When Nb5Ni4P4 (space group I4/m) is calculated with r2SCAN, the mean Bader charge on niobium atoms is 1.04 e, the mean Bader charge on nickel atoms is -0.09 e and the mean Bader charge on phosphorus atoms is -1.20 e.

When BaMg<sub>2</sub>(PO<sub>4</sub>)<sub>2</sub> (space group R-3, rhombohedral) is calculated with r2SCAN shifted to the HSE06 gap, the static refractive index n(0) is 1.65, the electronic contribution to the dielectric constant is 2.71, the 589 nm refractive index is 1.66, the static electronic birefringence is 0.002, the birefringence Δn at 589 nm is 0.002 and the Abbe number is 81.

We ran r2SCAN+U on CrSn<sub>2</sub>V<sub>3</sub>(PO<sub>4</sub>)<sub>6</sub> (space group P1, triclinic) and found that its cell volume per atom is 12.7 Å³ per atom.

When VNi<sub>2</sub>Pt (space group I-4m2, tetragonal) is calculated with r2SCAN+SOC, the anisotropy constant K is 0.21 MJ/m³ and the magneto-crystalline anisotropy energy E<sub>MCA</sub> is 0.065 meV per magnetic atom.